Computed values

Formula & System & Method & Remark & Result \\
\hline
amorphous phase of In-Ga-Zn-O with 4:2:3 cation stoichiometry & In atom (neighbours O at 2.09, 2.18, 2.22, 2.27 and 2.43 Å; H at 1.80 Å; nearest metal In at 3.08 Å; 1.8 Å from the defect) at an O vacancy holding two H (charge +2; as one H on metal and a hydroxyl; the missing O was bonded to 3 In; nearest metals In at 2.1 Å, In at 2.5 Å, Zn at 2.8 Å, In at 2.9 Å and Zn at 3.4 Å) & HSE06 on r2SCAN geometries & such values missed their lab check, which had only other elements; a learned potential made the glass & QCC C_Q for In-115 361 MHz; quadrupole asymmetry parameter η 0.19 \\
non-crystalline InGaZnO$_{4}$ formed by cooling at 270 kelvin per picosecond & In atom (bonded to 6 O at 2.11 to 2.39 Å), defect-free, quenched sample 3 & HSE06 on r2SCAN geometries & such values missed their lab check, which had only other elements; a learned potential made the glass & QCC C_Q for In-115 -239 MHz \\
amorphous phase of In-Ga-Zn-O with 5:1:3 cation stoichiometry & In atom (bonded to 6 O at 2.03 to 2.50 Å), defect-free, quenched sample 2 & HSE06 on r2SCAN geometries & such values missed their lab check, which had only other elements; a learned potential made the glass & QCC C_Q for In-115 -354 MHz \\
amorphous form of In$_{2}$O$_{3}$ & In atom (bonded to 4 O; 2.96 Å from the defect) at an O vacancy (charge +2; the missing O was bonded to 4 In; nearest metals In at 2.1 Å, In at 2.2 Å, In at 2.9 Å, In at 3.0 Å and In at 3.9 Å) & r2SCAN & such values missed their lab check, which had only other elements; a learned potential made the glass & QCC C_Q for In-115 -291 MHz; quadrupole asymmetry parameter η 0.65 \\
amorphous phase of In-Ga-Zn-O with 2:1:1 cation stoichiometry & In atom (bonded to 6 O; 3.87 Å from the defect) at an O vacancy holding one H (charge -1; as H on metal; the missing O was bonded to 1 In, 1 Ga and 1 Zn; nearest metals Zn at 1.9 Å, In at 2.2 Å, Ga at 2.4 Å, Ga at 3.0 Å and Ga at 3.4 Å) & LAK on r2SCAN geometries & such values missed their lab check, which had only other elements; a learned potential made the glass; metals trap two of the electrons, and in HSE06 such forms are almost never as stable as charge +1; includes a lasting rearrangement of the glass & QCC C_Q for In-115 107 MHz \\
amorphous phase of In-Ga-Zn-O with 3:1:1 cation stoichiometry & In atom (bonded to 5 O; 2.68 Å from the defect) at an O vacancy (charge +2; the missing O was bonded to 1 In and 3 Zn; nearest metals Zn at 2.2 Å, Zn at 2.6 Å, In at 2.7 Å, Zn at 2.7 Å and Zn at 3.3 Å) & LAK on r2SCAN geometries & such values missed their lab check, which had only other elements; a learned potential made the glass; the sign means little, as η is near 1 & QCC C_Q for In-115 -296 MHz \\
amorphous phase of In-Ga-Zn-O with 3:1:2 cation stoichiometry & In atom (bonded to 5 O; to 6 O without the defect; 2.40 Å from the defect) at an O vacancy (charge +2; the missing O was bonded to 2 In and 1 Ga; nearest metals In at 2.3 Å, In at 2.4 Å, Ga at 2.6 Å, Zn at 3.4 Å and Ga at 3.5 Å) & LAK on r2SCAN geometries & such values missed their lab check, which had only other elements; a learned potential made the glass & QCC C_Q for In-115 -175 MHz \\
amorphous phase of In-Ga-Zn-O with 4:1:1 cation stoichiometry & In atom (bonded to 5 O and 1 H; to 6 O without the defect; 2.07 Å from the defect) at an O vacancy holding one H (charge -1; as H on metal; the missing O was bonded to 3 In and 1 Zn; nearest metals Zn at 1.6 Å, In at 2.1 Å, In at 2.2 Å, In at 3.6 Å and In at 3.7 Å) & HSE06 on r2SCAN geometries & such values missed their lab check, which had only other elements; a learned potential made the glass; it may ionize in a larger cell; metals trap two of the electrons, and in HSE06 such forms are almost never as stable as charge +1; includes a lasting rearrangement of the glass & QCC C_Q for In-115 -141 MHz \\
a-InZnO (In:Zn = 2:1) & In atom (bonded to 5 O; 2.61 Å from the defect) at an O vacancy holding one H (charge +1; as H on metal; the missing O was bonded to 4 In; nearest metals In at 2.1 Å, In at 2.2 Å, In at 2.6 Å, In at 3.0 Å and In at 3.5 Å) & r2SCAN & such values missed their lab check, which had only other elements; a learned potential made the glass & QCC C_Q for In-115 252 MHz; quadrupole asymmetry parameter η 0.86 \\
amorphous In-Ga-Zn oxide (In:Ga:Zn = 10:1:1) & In atom (neighbours O at 2.14, 2.19, 2.19, 2.21 and 2.28 Å; H at 1.82 Å; nearest metal Ga at 3.12 Å; 1.82 Å from the defect) at interstitial H (charge -1; as H on metal; nearest metals In at 1.8 Å, In at 2.1 Å, In at 2.9 Å, In at 2.9 Å and In at 3.2 Å) & LAK on r2SCAN geometries & such values missed their lab check, which had only other elements; a learned potential made the glass; usually not the lowest form at this charge & QCC C_Q for In-115 -242 MHz; quadrupole asymmetry parameter η 0.45 \\
amorphous In-Ga oxide (In:Ga = 1:2) & In atom (bonded to 5 O; to 6 O without the defect; 3.98 Å from the defect) at an O vacancy holding one H (charge -1; as H on metal; the missing O was bonded to 1 In and 3 Ga; nearest metals In at 2.0 Å, Ga at 2.1 Å, Ga at 2.2 Å, Ga at 2.4 Å and Ga at 3.2 Å) & HSE06 on r2SCAN geometries & such values missed their lab check, which had only other elements; a learned potential made the glass; metals trap two of the electrons, and in HSE06 such forms are almost never as stable as charge +1 & QCC C_Q for In-115 -274 MHz \\